HfZr3Mo2Si4 [Immm] was studied in PET-OMat-S (machine-learned potential), where its GH equals 108.5 GPa, its isotropic Young's modulus in the Voigt–Reuss–Hill (VRH) scheme equals 265.2 GPa, its frequency of the highest optical mode at Γ in the computed cell equals 441.9 cm⁻¹, its E − E(Amm2 ordering) equals -0.001 meV atom⁻¹, its Poisson's ratio from the Hill-averaged bulk and shear moduli equals 0.222 and its polycrystalline longitudinal sound velocity equals 6.423 km s⁻¹.
Ba2CoAgN [P4/mmm] was studied in MACE-MPA-0 (machine-learned potential), where its GH equals 17.24 GPa, its isotropic Young's modulus in the Voigt–Reuss–Hill (VRH) scheme equals 45.54 GPa, its elastic stiffness constant C11 equals 64.95 GPa, its elastic stiffness constant C12 equals 16.55 GPa, its elastic stiffness constant C13 equals 22.56 GPa and its elastic stiffness constant C33 equals 161.0 GPa.
Within PET-OMat-S (machine-learned potential), cubic Sc3Sn [Pm-3m, #221] is found to have a GH of 35.11 GPa, an isotropic Young's modulus in the Voigt–Reuss–Hill (VRH) scheme of 88.30 GPa, an elastic stiffness constant C11 of 93.43 GPa, an elastic stiffness constant C12 of 44.29 GPa, an elastic stiffness constant C44 of 44.60 GPa and a Poisson's ratio from the Hill-averaged bulk and shear moduli of 0.257.
orthorhombic Ba2HfS4 [Pbam, #55] was studied in PET-OMAD-S (machine-learned potential), where its GH equals 25.57 GPa, its isotropic Young's modulus in the Voigt–Reuss–Hill (VRH) scheme equals 65.82 GPa, its Poisson's ratio from the Hill-averaged bulk and shear moduli equals 0.287, its polycrystalline longitudinal sound velocity equals 4.067 km s⁻¹, its speed of sound (shear waves, polycrystal) equals 2.224 km s⁻¹ and its θD from the mean sound velocity equals 247.1 K.